Simulation summary

ordered AlAs$_{0.4}$Sb$_{0.6}$ [I-4m2], ε$_{biax}$ = +1.5% in the (001) plane, all other strains zero
functional: GGA-PBEsol
average nearest-neighbour interatomic distance: 2.589 Å
minimum first-shell distance around Sb: 2.664 Å
longest Sb–neighbour distance in the first coordination sphere: 2.667 Å

Sr$_2$TiCoO$_6$ (strontium titanium cobalt oxide) [P4/mmm], uniaxially strained by +3% along [001]
functional: GGA-PBEsol
remark: doubtful
strain energy E$_s$: 6.019 meV per atom

CsCl-type SiRu [Pm-3m], +1.6% biaxial strain in the (001) plane, other dimensions held
functional: AM05+SOC
DOS near E$_F$ (about ±0.2 eV): 0.122 states/eV per atom
strain energy E$_s$: 13.05 meV per atom
mean biaxial stress (tension positive): 10.38 GPa

ordered GaAs$_{0.5}$Sb$_{0.5}$ [Ima2]
functional: LDA
calculated VBM–CBM gap: 0.0 eV
observed: GaAs0.5Sb0.5 (alloy, F-43m): band gap = 0.81 eV

CoAg intermetallic [P-6m2], uniaxially strained by -2.4% along [11-20]
functional: LDA
volume: 13 A^3/atom

WSiC$_2$ [R3m], uniaxially strained by +1.5% along [0001]
functional: GGA-PBEsol
DOS near E$_F$ (about ±0.2 eV): 0.402 states/eV per atom
average v$_F$: 3.412 10⁵ m/s

HfWMoC$_2$ (hafnium tungsten molybdenum carbide) [R3m]
functional: PET-OMat-S (machine-learned potential)
lowest optical-branch frequency at the BZ center (negative for an imaginary mode): 93.23 1/cm

VTiO$_4$ (vanadium titanium oxide) [Cmmm], fixed GeTiO$_4$ cell
functional: PET-OMat-S (machine-learned potential)
remark: without LO-TO splitting
maximum zone-center phonon frequency (no LO-TO splitting): 787 1/cm

ordered SrZr$_{0.5}$Ti$_{0.5}$O$_3$ [P4/mcc], +1% (001) biaxial strain
functional: GGA-PBEsol
remark: doubtful
conduction-band effective mass: 0.77 m_0

2H-WS$_2$, +3% (0001) biaxial strain
functional: optB88-vdW
lowest optical-branch frequency at the BZ center (negative for an imaginary mode): 21.91 1/cm

ScBi2GaO6 [R-3], -3% biaxial strain in the (0001) plane, other dimensions held
functional: MACE-MPA-0 (machine-learned potential)
strain energy E$_s$: 23.09 meV per atom
mean biaxial stress (tension positive): -9.766 GPa

CuCrSbO4 [Imma]
functional: PBE+U
unit-cell parameter a: 6.090 Å
b-axis length: 6.517 Å
unit-cell edge length c: 8.839 Å

Mn$_6$FeNi$_7$ intermetallic [P4/mmm]
functional: GGA-PBE
magnetic moment per atom: 2.1 Bohr magnetons per atom

zinc-blende GaN, +1% (001) biaxial strain
functional: GGA-PBEsol
lowest optical-branch frequency at the BZ center (negative for an imaginary mode): 525.6 1/cm
relative permittivity ε$_r$ (electronic contribution, averaged over directions): 6.071
observed: unstrained GaN (zinc blende, F-43m): electronic permittivity = 5.35 (single crystal, 300 K)

PbB2SnO6 [R-3]
functional: GGA-PBEsol
harmonic mean of the directional hole effective masses: 1.719 m_0

Al$_{13}$Os$_4$ intermetallic [C2/m]
functional: GGA-PBE
unit-cell parameter a: 17.72 Å
b-axis length: 4.241 Å
unit-cell edge length c: 7.814 Å
calculated density: 6.983 g cm⁻³
average nearest-neighbour interatomic distance: 2.563 Å
lattice angle β of the conventional cell: 115.8 degrees

In2GaN3 [P3m1]
functional: GGA-PBE
calculated density: 6.446 g cm⁻³
average nearest-neighbour interatomic distance: 2.071 Å
unit-cell parameter a: 3.455 Å
unit-cell edge length c: 8.507 Å
⟨d⟩ from the N site to its 4 NNs: 2.121 Å

SnGeO4 [Pnc2], -3% biaxial strain in the (001) plane
functional: rev-vdW-DF2
remark: doubtful
harmonic mean of the directional hole effective masses: 0.766 m_0

ZrSeS, sheet
functional: RPBE
VBM depth below vacuum: 5.9 eV

SrScCu$_{10}$ intermetallic [P6/mmm], uniaxial [0001] strain of +3%, laterally clamped
functional: GGA-PBE
average nearest-neighbour interatomic distance: 2.613 Å
minimum first-shell distance around Sr: 2.935 Å
longest Sr–neighbour distance in the first coordination sphere: 3.335 Å

bcc Mo
functional: GGA-PBE
elastic modulus C$_{44}$: 98.99 GPa
Voigt-Reuss-Hill Poisson ratio ν$_{VRH}$: 0.305
isotropic aggregate V$_P$: 6.422 km/s
isotropic aggregate V$_S$: 3.404 km/s
θ$_D$^el: 451.2 K
observed: C44 = 111 GPa (single crystal, 298 K), Poisson's ratio = 0.293 (bcc, 298 K), longitudinal speed of sound = 6.3 km/s, transverse speed of sound = 3497 m/s, or 3.497 km/s (bcc, polycrystal), Debye temperature = 375 K (average value)

ordered AlTe$_{0.25}$Se$_{0.5}$S$_{0.25}$ [P3m1]
functional: PET-OMat-S+D3(BJ) (machine-learned potential)
lowest optical-branch frequency at the BZ center (negative for an imaginary mode): 21.58 1/cm

ScGe$_2$SbSe$_5$ [P3m1]
functional: HSE06
calculated direct band gap: 0.987 eV

ordered In$_{0.25}$Ga$_{0.75}$Se$_{0.75}$S$_{0.25}$ [P3m1], under 1.5 GPa
functional: r2SCAN+D3(BJ)
volume: 24 A^3/atom